Calculated properties

We ran rev-vdW-DF2 on the reaction Ta(N(CH3)2)(NH)* → Ta(NH)* + N(CH3)2* on N-terminated ε-TaN(10-11) and found that its Ta-N distance in the transition state (breaking bond) is 3.08 Å, its magnitude of the transition state's imaginary frequency (rigid slab) is 113 cm-1, its net Bader charge on the adsorbate in the transition state is -0.72 e and its zero-point correction to the forward barrier is -0.02 eV.
When the aqueous cleavage of the Si-O bond of Si(OSiH3)F2-OSiH3 (a cluster model of SiO2) by water (3 further explicit waters, in pure water, associative path) is calculated with r²SCAN-D4/SMD//B3LYP-D4 (remark: this method missed its lab check; the change with temperature is unreliable), the log10 of the Eyring rate per bond in s⁻¹ (80 °C, in pure water) is 5.3 and the log10 of the Eyring rate per bond in s⁻¹ (160 °C, in pure water) is 5.2.
When the reaction O-H* + HfCl4 → O-HfCl3* + HCl on hexagonal-phase La₂O₃(0001) hydroxylated to 10.0 OH groups/nm² (1.20 nm² supercell) is calculated with rev-vdW-DF2//r²SCAN+rVV10 (remark: not checked against measurements; other bonds change too; the slab has a lower form; the surface has many forms, and lower ones may exist), the reaction energy (from the separated reactants to the adsorbed products) is -2.33 eV, the reaction energy (from the separated reactants to the separated products) is -1.85 eV and the desorption energy of the gaseous product is 0.48 eV.
We ran r2SCAN on La,Gd-codoped polar orthorhombic (Pca2_1) HfO₂ with La on 3.12% and Gd on 3.12% of the cation sites and compensating vacancies on 1.56% of the O sites (0 GPa, Hf₃₀LaGdO₆₃ quasirandom supercell, single configuration) (remark: not checked against measurements) and found that its Hill bulk modulus is 206 GPa and its Hill shear modulus is 108 GPa.